First-principles data

Calculations on the Al0.25Ga0.75As0.75P0.25/Ga0.0625Al0.9375As heterojunction on a (001) AlAs0.8125P0.1875 substrate with HSE06 + spin-orbit coupling yield an electron barrier from the first layer into the second of -0.226 eV, a hole barrier from the first layer into the second of 0.294 eV, a theoretical first layer's gap of 1.86 eV and a theoretical second layer's gap of 1.93 eV.
Calculations on Ge/Si0.40625Ge0.59375 on Ge(001) with HSE06 + spin-orbit coupling yield an electron barrier from the first layer into the second of -0.243 eV, a hole barrier from the first layer into the second of 0.238 eV, a theoretical first layer's gap of 0.716 eV and a theoretical second layer's gap of 0.710 eV.
Calculations on the Ga0.875In0.125As/In0.0625Al0.3125Ga0.625As heterojunction on a (001) In0.125Al0.875As substrate with HSE06 + spin-orbit coupling yield an electron barrier from the first layer into the second of 0.343 eV, a hole barrier from the first layer into the second of 0.175 eV, a theoretical first layer's gap of 1.02 eV and a theoretical second layer's gap of 1.54 eV.
Calculations on Al0.375Ga0.625N/Al0.625Ga0.375N on AlN(10−10) with HSE06 + spin-orbit coupling yield an electron barrier from the first layer into the second of 0.300 eV, a theoretical first layer's gap of 4.19 eV and a theoretical second layer's gap of 4.71 eV.
Calculations on the Cd0.8125Zn0.1875Se/Hg0.1875Cd0.8125S0.875Se0.125 heterojunction on a (001) InP substrate with HSE06 + spin-orbit coupling yield an electron barrier from the first layer into the second of -0.235 eV, a hole barrier from the first layer into the second of 0.390 eV, a theoretical first layer's gap of 1.46 eV and a theoretical second layer's gap of 1.61 eV.
With HSE06 + spin-orbit coupling, we obtain for the GaAs/Al0.75Ga0.25As0.8125P0.1875 heterojunction on a (001) GaAs substrate an electron barrier from the first layer into the second of 0.130 eV, a hole barrier from the first layer into the second of 0.506 eV, a theoretical first layer's gap of 1.30 eV and a theoretical second layer's gap of 1.94 eV.
Calculations on In0.4375Ga0.5625As0.75P0.25/In0.4375Al0.5Ga0.0625As on In0.375Al0.625As(001) with HSE06 + spin-orbit coupling yield an electron barrier from the first layer into the second of 0.343 eV, a hole barrier from the first layer into the second of 0.192 eV, a theoretical first layer's gap of 0.935 eV and a theoretical second layer's gap of 1.47 eV.
With a dielectric-dependent hybrid + spin-orbit coupling, we obtain for the SrTi0.75Sn0.25O3/YScO3 heterojunction on a (001) SrTiO3 substrate (remark: this method failed a lab check: barrier for electrons) an electron barrier from the first layer into the second of 3.00 eV.
Calculations on the Ga0.625In0.375As/In0.75Ga0.25As0.875P0.125 heterojunction on a (001) InP substrate with HSE06 + spin-orbit coupling yield an electron barrier from the first layer into the second of -0.0733 eV, a hole barrier from the first layer into the second of 0.0365 eV, a theoretical first layer's gap of 0.602 eV and a theoretical second layer's gap of 0.565 eV.
Calculations on the AlSb/Ga0.125In0.875As heterojunction on a (001) InP0.75Sb0.25 substrate with HSE06 + spin-orbit coupling yield an electron barrier from the first layer into the second of -1.29 eV, a hole barrier from the first layer into the second of 0.259 eV, a theoretical first layer's gap of 1.35 eV and a theoretical second layer's gap of 0.320 eV.
With HSE06 + spin-orbit coupling, we obtain for the Ge/MgS heterojunction on a (110) Ge substrate (remark: this method failed a lab check: barrier for electrons) an electron barrier from the first layer into the second of 0.501 eV.
With HSE06 + spin-orbit coupling, we obtain for the MgSe0.125S0.875/Cd0.4375Zn0.5625S heterojunction on a (001) GaAs substrate an electron barrier from the first layer into the second of -0.906 eV, a hole barrier from the first layer into the second of -0.732 eV, a theoretical first layer's gap of 4.23 eV and a theoretical second layer's gap of 2.60 eV.
With a dielectric-dependent hybrid + spin-orbit coupling, we obtain for the β-Ga0.75Al1.25O3/β-Al1.5In0.25Ga0.25O3 heterojunction on a (010) β-Al0.5Ga1.5O3 substrate an electron barrier from the first layer into the second of -0.354 eV, a theoretical first layer's gap of 6.53 eV and a theoretical second layer's gap of 6.30 eV.
Calculations on In0.9375Al0.0625As0.875Sb0.125/In0.6875Al0.25Ga0.0625As0.6875Sb0.3125 on GaSb(001) with HSE06 + spin-orbit coupling yield an electron barrier from the first layer into the second of 0.364 eV, a hole barrier from the first layer into the second of -0.0352 eV, a theoretical first layer's gap of 0.250 eV and a theoretical second layer's gap of 0.579 eV.
Calculations on the Mg0.5625Zn0.4375Te/AlSb heterojunction on a (110) Mg0.5625Zn0.4375Te substrate with HSE06 + spin-orbit coupling (remark: this method failed a lab check: barrier for electrons) yield an electron barrier from the first layer into the second of -0.103 eV.
With HSE06 + spin-orbit coupling, we obtain for the GaN/In0.125Al0.1875Ga0.6875N heterojunction on a (10−10) GaN substrate an electron barrier from the first layer into the second of -0.127 eV, a theoretical first layer's gap of 3.22 eV and a theoretical second layer's gap of 3.02 eV.
Calculations on Al0.0625Ga0.9375As0.4375P0.5625/In0.125Al0.375Ga0.5As0.8125Sb0.1875 on GaAs(001) with HSE06 + spin-orbit coupling yield an electron barrier from the first layer into the second of 0.0173 eV, a hole barrier from the first layer into the second of -0.402 eV, a theoretical first layer's gap of 1.75 eV and a theoretical second layer's gap of 1.36 eV.
With HSE06 + spin-orbit coupling, we obtain for the In0.5625Al0.4375As0.375P0.625/Ga0.5In0.5As heterojunction on a (001) InP substrate an electron barrier from the first layer into the second of -0.686 eV, a hole barrier from the first layer into the second of -0.398 eV, a theoretical first layer's gap of 1.74 eV and a theoretical second layer's gap of 0.652 eV.
With HSE06 + spin-orbit coupling, we obtain for the Ge0.40625Si0.59375/Ge0.59375Si0.40625 heterojunction on a (001) Si0.635Ge0.365 substrate an electron barrier from the first layer into the second of 0.0937 eV, a hole barrier from the first layer into the second of -0.191 eV, a theoretical first layer's gap of 0.986 eV and a theoretical second layer's gap of 0.889 eV.
With a dielectric-dependent hybrid + spin-orbit coupling, we obtain for the β-AlGa0.5In0.5O3/β-Al1.5In0.25Ga0.25O3 heterojunction on a (001) β-Ga2O3 substrate an electron barrier from the first layer into the second of 0.713 eV, a theoretical first layer's gap of 5.14 eV and a theoretical second layer's gap of 6.21 eV.
Calculations on the AgNbO3/K0.5Ag0.5Ta0.75Sb0.25O3 heterojunction on a (001) K0.5Ag0.5Ta0.75Sb0.25O3 substrate with a dielectric-dependent hybrid + spin-orbit coupling (remark: this method failed a lab check: barrier for electrons) yield an electron barrier from the first layer into the second of 0.841 eV.
Calculations on In0.75Ga0.25As0.875P0.125/In0.75Al0.25As on InP(001) with HSE06 + spin-orbit coupling yield an electron barrier from the first layer into the second of 0.249 eV, a hole barrier from the first layer into the second of 0.0642 eV, a theoretical first layer's gap of 0.565 eV and a theoretical second layer's gap of 0.878 eV.
Calculations on the Cd0.75Zn0.25Se/Cd0.625Mg0.375S0.0625Se0.9375 heterojunction on a (001) InP substrate with HSE06 + spin-orbit coupling yield an electron barrier from the first layer into the second of 0.263 eV, a hole barrier from the first layer into the second of 0.310 eV, a theoretical first layer's gap of 1.51 eV and a theoretical second layer's gap of 2.08 eV.
Calculations on the In0.1875Ga0.8125As0.3125Sb0.6875/InAs heterojunction on a (001) InAs substrate with HSE06 + spin-orbit coupling yield an electron barrier from the first layer into the second of -0.538 eV, a hole barrier from the first layer into the second of 0.498 eV, a theoretical first layer's gap of 0.340 eV and a theoretical second layer's gap of 0.300 eV.